Computed values

HgBiAs [P3m1], (11-20) surface, 4.1 Å film by r²SCAN+SOC -> ionization potential (IP) 4.6 eV
intermetallic NiCuZnAl [P4mm, tetragonal], Pb_{Al}, 1/8 substitution by r²SCAN+SOC (remark: doubtful: it includes the strain energy of another functional's geometry) -> substitution energy E_sub 2.9 eV
NbSeI(110) surface [F-43m, cubic], 9.4 Å thick film by HSE03+SOC -> computed Eg^dir 0.238 eV
titanium niobium aluminum nitride TiNbAlN [P-6m2, hexagonal], V_{N}⁰, 32 atoms per supercell by r²SCAN+SOC -> mean density of states in a window of roughly ±0.4 eV centred on EF 0.455 states/eV per atom
barium lanthanum titanium oxide BaLaTi2O5 [P4/mmm, tetragonal] by HISS -> mean density of states in a window of roughly ±0.4 eV centred on EF 0.256 states/eV per atom
intermetallic HfZrRuCo(110) surface [F-43m, cubic], 9.0 Å thick film by PBEsol+DMFT -> maximum long-time d-shell magnetic moment in the paramagnetic phase 0.425 μ_B, highest instantaneous on-site magnetic moment of the d electrons 1.514 μ_B, quasiparticle mass enhancement factor m*/mb 1.370
calcium manganese indium sulfide CaMnIn4S8 [R3m, rhombohedral], Ti_{In} (4-fold site), 1/8 substitution by SevenNet-l3i5 (machine-learned potential) (remark: not the ground state) -> substitution energy E_sub -1.2 eV
zinc-blende ZnTe by BEEF-vdW -> computed largest eigenvalue gap in the neighborhood of the Fermi level 0.987 eV, computed highest occupied to lowest unoccupied eigenvalue gap 0.987 eV [experiment: band gap = 2.3 eV (300 K)]
intermetallic Zr6PdIn [Pm-3, cubic], Pb_{In}, 1/4 substitution by r2SCAN -> substitution energy E_sub 0.1 eV
sodium oxide NaO [P6_3/mmc, hexagonal], (11-20)-oriented surface, 9.2 Å thick film by PBEsol -> surface formation energy 0.7 J/m²
strontium indium chromium oxide Sr3InCrO6 [R-3c, rhombohedral], Cd_{In}, 1/4 substitution by r2SCAN (remark: not the ground state) -> cell parameter a 9.675 Å, length of lattice vector c 11.21 Å, doped-site bond distance d_avg, averaged over the 6 nearest neighbours 2.313 Å, relative variation of the volume per atom 0.068 %
intermetallic Pd2AuZn [P4/mmm, tetragonal], Au_{Zn}⁰, 32-atom simulation cell, with respect to the elemental phases by HSE06 (remark: doubtful: it includes the strain energy of another functional's geometry) -> energy of formation 1.5 eV